With r²SCAN, we obtain for a (11-22)-oriented surface of Sc<sub>5</sub>Si<sub>3</sub> in No. 193 a workfunction of 3.49 eV.

Calculations on a (10-10)-oriented surface of PdCoSb<sub>2</sub> in No. 164 with r2SCAN+rVV10 yield a workfunction of 4.83 eV.

With r²SCAN, we obtain for the (110) facet of dysprosium iron boride DyFe2B2 in #70 a workfunction of 4.40 eV.

Calculations on a (152)-oriented surface of V<sub>5</sub>C<sub>2</sub> in No. 12 with r²SCAN yield a workfunction of 3.45 eV.